Within LDA, Ga2InAl2N5 (R3m) (+2% (0001) biaxial strain) is found to have a strain normal to the (0001) plane of -0.679 %.
Within LDA, Y6AlGaN8 (C2/m) is found to have a theoretical band gap of 0.38 eV.